formula	system	method	remark	result
addition channel of the gas-phase WOCl₄ + NH₃ reaction leading to W(NH₂)(OH)Cl₄	-	r2SCAN-D4//ωB97X-D3(BJ)	not checked against measurements	activation enthalpy at 298 K (from separated reactants, singlet path) 107.1 kJ/mol
gas-phase reaction S(OiPr)2 → S(OH)(OiPr) + propene	-	CCSD(T)//PBE0-D3(BJ)	not checked against measurements	activation enthalpy at 298 K (one step) 228.9 kJ/mol
gas-phase reaction Si(CH3)3(NHSi(CH3)3) + Si(OH)(NH2)3 → Si(CH3)3(OSi(NH2)3) + Si(CH3)3(NH2)	second reactant: a molecular model of a silanol on nitride; surface modeled: silicon nitride	PBE0-D3(BJ)//ωB97X-D3(BJ)	not checked against measurements	activation enthalpy at 298 K (from separated reactants, singlet path) 79.9 kJ/mol
gas-phase reaction Sc(OEt)3 + NH3 → Sc(NH2)(OEt)2 + EtOH	-	CCSD(T)//PBE0-D3(BJ)	not checked against measurements; the saddle lies below the separated products; the reactants first form a complex; the barrier from the reactants' complex may be much higher	activation enthalpy at 298 K (one step, from separated reactants) -33.3 kJ/mol
gas-phase silyl group transfer between NbF₅ and Si₂Cl₆ producing Nb(SiCl₃)F₄ and SiCl₃F	-	ωB97M-V//ωB97X-D3(BJ)	not checked against measurements	activation enthalpy at 298 K (from separated reactants, singlet path) 118.0 kJ/mol
gas-phase reaction InCp3 + H2O → InCp2(OH) + CpH	-	ωB97M(2)//PBE0-D3(BJ)	not checked against measurements; the saddle lies below the separated products; the barrier from the reactants' complex may be much higher	activation enthalpy at 298 K (one step, from separated reactants) 18.5 kJ/mol
addition channel of the gas-phase RuO₄ + H₂O reaction leading to RuO₃(OH)₂	-	PW6B95-D3(BJ)//ωB97X-D3(BJ)	not checked against measurements	activation enthalpy at 298 K (from separated reactants, singlet path) 128.9 kJ/mol
gas-phase reaction In(nPr)Cl2 → InHCl2 + propene	-	r2SCAN-D4//PBE0-D3(BJ)	not checked against measurements	activation enthalpy at 298 K (one step) 177.9 kJ/mol
gas-phase reaction SiCl3CH2CHCH2 → CH2CHCH2Cl + SiCl2	-	PBE0-D3(BJ)	the same calculation in ωB97M-V missed its lab check on main-group barriers	activation enthalpy at 298 K (one step) 317.2 kJ/mol; activation entropy at 298 K and 1 bar (one step) -4 J/(mol K)
gas-phase reaction TiCl3(NMe2) → TiHCl3 + MeN=CH2	-	r2SCAN-D4//PBE0-D3(BJ)	not checked against measurements; the saddle lies below the separated products	activation enthalpy at 298 K (one step) 216.6 kJ/mol
gas-phase reaction BiF3 + NH3 → BiF2(NH2) + HF	-	PBE0-D3(BJ)	not checked against measurements; the saddle lies below the separated products; the barrier from the reactants' complex may be much higher	activation enthalpy at 298 K (one step, from separated reactants) -1.0 kJ/mol; activation entropy at 298 K and 1 bar (one step, from separated reactants) -135 J/(mol K)
gas-phase reaction GeMe3(OtBu) → GeMe3(OH) + Me2C=CH2	-	r2SCAN-D4//PBE0-D3(BJ)	not checked against measurements	activation enthalpy at 298 K (one step) 221.7 kJ/mol
gas-phase reaction Ti(OiPr)4 + SiH4 → TiH(OiPr)3 + SiH3(OiPr)	-	PBE0-D3(BJ)	not checked against measurements; the saddle lies below the separated products; a lower saddle may have been missed	activation enthalpy at 298 K (one step, from separated reactants) 49.7 kJ/mol; activation entropy at 298 K and 1 bar (one step, from separated reactants) -162 J/(mol K)
the gas-phase protolysis TaF5 + H2O2 → Ta(OOH)F4 + HF	-	CCSD(T)//ωB97X-D3(BJ)	the same calculation in ωB97M-V missed its lab check on activation energies; its basis overbinds saddles with such heavy atoms, so the barrier is probably too low	activation enthalpy at 298 K (from separated reactants, singlet path) 10.4 kJ/mol
formation of RuF₄ and HF from RuF₅ and a free H atom via gas-phase abstraction	-	r2SCAN-D4//ωB97X-D3(BJ)	the same calculation in ωB97M-V missed its lab check on activation energies	activation enthalpy at 298 K (from separated reactants, quintet path) -49.7 kJ/mol
the gas-phase reaction MgCp2 + NH3 → MgCp(NH2) + CpH	-	ωB97M-V//PBE0-D3(BJ)	not checked against measurements; the saddle lies below the separated products; the barrier from the reactants' complex may be much higher	activation enthalpy at 298 K (one step, from separated reactants) 80.0 kJ/mol; Gibbs energy of activation at 298 K and 1 bar (one step, from separated reactants) 118 kJ/mol; Gibbs energy of activation at 500 K and 1 bar (one step, from separated reactants) 144 kJ/mol; Gibbs energy of activation at 700 K and 1 bar (one step, from separated reactants) 171 kJ/mol
the gas-phase abstraction WH2Cp2 + Cl → WHCp2 + HCl	-	PBE0-D3(BJ)//ωB97X-D3(BJ)	the same calculation in ωB97M-V missed its lab check on activation energies; the saddle lies below the separated products; strong spin-orbit coupling is left out	activation enthalpy at 298 K (from separated reactants, doublet path) -143.2 kJ/mol
gas-phase reaction Nb(NEt2)5 → Nb(NHEt)(NEt2)4 + C2H4	-	PBE0-D3(BJ)	not checked against measurements	activation enthalpy at 298 K (one step) 261.6 kJ/mol; activation entropy at 298 K and 1 bar (one step) 3 J/(mol K)
the gas-phase reaction Al(CH3CH(CH2)CH3)2F → Al(CH3CH(CH2)CH3)(CH3)F + CH3CHCH2	-	rev-vdW-DF2//PBE0-D3(BJ)	the same calculation in ωB97M-V missed its lab check on main-group barriers	activation enthalpy at 298 K (one step) 129.8 kJ/mol
gas-phase oxidative addition Ru(C2H5)Cp(CO) + H2O → RuH(C2H5)Cp(OH)(CO)	-	PBE0-D3(BJ)//ωB97X-D3(BJ)	the same calculation in ωB97M-V missed its lab check on activation energies	activation enthalpy at 298 K (from separated reactants, singlet path) 99.0 kJ/mol
gas-phase reaction BH2I → BI + H2	-	PBE0-D3(BJ)	the same calculation in ωB97M-V missed its lab check on main-group barriers	activation enthalpy at 298 K (one step) 352.7 kJ/mol; activation entropy at 298 K and 1 bar (one step) 8 J/(mol K)
gas-phase reaction BiH2(NMe2) → BiH3 + MeN=CH2	-	CCSD(T)//PBE0-D3(BJ)	not checked against measurements	activation enthalpy at 298 K (one step) 266.5 kJ/mol
gas-phase reaction GeEt4 + H2S → GeEt3(SH) + C2H6	-	ωB97M(2)//PBE0-D3(BJ)	not checked against measurements; the barrier from the reactants' complex may be much higher	activation enthalpy at 298 K (one step, from separated reactants) 197.8 kJ/mol
gas-phase reaction Ir(MeCp)(cod) + NH3 → Ir(NH2)(cod) + MeCpH	cod: 1,5-cyclooctadiene	ωB97M-V	not checked against measurements; the saddle lies below the separated products; the barrier from the reactants' complex may be much higher	activation enthalpy at 298 K (one step, from separated reactants) 149.1 kJ/mol; Gibbs energy of activation at 298 K and 1 bar (one step, from separated reactants) 197 kJ/mol; Gibbs energy of activation at 500 K and 1 bar (one step, from separated reactants) 230 kJ/mol; Gibbs energy of activation at 700 K and 1 bar (one step, from separated reactants) 263 kJ/mol; activation entropy at 298 K and 1 bar (one step, from separated reactants) -161 J/(mol K)